DFT results

| Compound | Case | Functional | Remark | Result |
|---|---|---|---|---|
| compacted amorphous SiO₂ | reaction Si-O + HCl → Si-Cl + H-O of one molecule with one Si-O bond, for one representative 1.62 Å Si–O bond, attacked Si coordinated by 4 O, leaving O by 2 Si, Si–O–Si angle 137° | r2SCAN+rVV10 | the glass is a bond-switching model; the highest of 2 saddles; rough, as the saddle's unstable mode wasn't resolved | zero-point correction to the transition-state energy (relative to the free gas and the empty glass) 0.14 eV |
| pristine Ti(0001) surface | reaction TiCl4 → TiCl3* + Cl* (dissociative adsorption), A = 1.19 nm² per surface cell | r2SCAN+rVV10 | other bonds change too; r2SCAN+rVV10's magnetism here may be an artefact | zero-point correction to the transition-state energy (relative to the separated reactants) 0.00 eV; zero-point correction to the reaction energy (from the separated reactants to the product) 0.00 eV |
| B- and P-doped silica glass with B:P:Si = 3:2:14 (simulated as Si₂₈B₆P₄O₇₅) | reaction P-O + CH3OH → P-OCH3 + H-O of one molecule with one P-O bond, one site selected for a low-lying product, d(P–O) = 1.57 Å, ∠P–O–Si = 151°, attacked P with 4 O neighbors, leaving O with 1 P and 1 Si | r2SCAN+rVV10 | the glass is a bond-switching model; the highest of 2 saddles; the H passes by way of another atom; a higher saddle may lie on the way | zero-point correction to the transition-state energy (relative to the free gas and the empty glass) -0.01 eV |
| La₂Hf₂O₇ in non-crystalline form | reaction Hf-O + H2 → Hf-H + H-O of one molecule with one Hf-O bond, at one 1.98 Å bond between the attacked Hf (bonded to 6 O) and the leaving O (bonded to 1 Hf and 2 La, at 106° and 128° to the bond), selected for its low transition state | r2SCAN+rVV10 | a learned potential made the glass; other bonds change too; rough, as the saddle's unstable mode wasn't resolved; the attacked bond doesn't fully break; the energy may include a settling of the glass | zero-point correction to the transition-state energy (relative to the free gas and the empty glass) 0.15 eV |